Compound & Space group & Case & Method & Remark & Result \\
\hline
bixbyite In$_{2}$O$_{3}$ & Ia$\bar{3}$, cubic & substitutional Na on the In site, charge 0, on the In site with 6 O at 2.13 to 2.23 Å, atom: In with 5 O at 2.08 to 2.21 Å, 3.4 Å from the defect & PBEsol ΔSCF on r²SCAN geometries & such values missed their lab check, which had only other elements & In 3d core-level shift relative to the same site in the perfect crystal 0.14 eV; In 3d core-level shift with respect to the site-averaged pristine bulk value 0.15 eV \\
amorphous InGaZnO_x (In/Ga/Zn molar ratio 4/2/3) & - & In atom (neighbours O at 2.06, 2.09, 2.25 and 2.49 Å; H at 1.82 Å; nearest metal Zn at 3.28 Å; 1.82 Å from the defect) at interstitial H (charge -1; as H on metal; nearest metals In at 1.8 Å, In at 2.0 Å, Ga at 2.8 Å, Zn at 3.3 Å and Zn at 3.4 Å) & LAK ΔSCF on r²SCAN geometries & not checked against measurements; a learned potential made the glass; usually not the lowest form at this charge; includes a lasting rearrangement of the glass; without the cell's charged background, about 0.2 eV higher per unit of positive charge & E$_{B}$(In 3d) − ⟨E$_{B}$(In 3d, defect-free film)⟩ 0.23 eV \\
amorphous indium zinc oxide with an atomic In:Zn ratio of 1:1 & - & In atom (with a share of the trapped electrons; neighbours O at 2.06, 2.20, 2.43 and 2.46 Å; nearest metal Zn at 2.79 Å; 1.67 Å from the defect) at an O vacancy (charge 0; the missing O was bonded to 1 In and 3 Zn; nearest metals In at 1.7 Å, Zn at 1.7 Å, Zn at 1.7 Å, Zn at 2.6 Å and Zn at 3.3 Å) & r²SCAN ΔSCF & not checked against measurements; a learned potential made the glass & E$_{B}$(In 3d) − ⟨E$_{B}$(In 3d, defect-free film)⟩ -0.10 eV \\
amorphous InGaZnO_x (In/Ga/Zn molar ratio 2/1/1) & - & In atom (neighbours O at 1.97, 2.04, 2.07 and 2.23 Å; nearest metal In at 3.16 Å; 2.47 Å from the defect) at an O vacancy (charge +2; the missing O was bonded to 2 In and 1 Zn; nearest metals In at 2.5 Å, In at 2.5 Å, Zn at 2.6 Å, Ga at 2.7 Å and Ga at 3.4 Å) & HSE06 ΔSCF on r²SCAN geometries & not checked against measurements; a learned potential made the glass; without the cell's charged background, about 0.2 eV higher per unit of positive charge & E$_{B}$(In 3d) − ⟨E$_{B}$(In 3d, defect-free film)⟩ 0.55 eV \\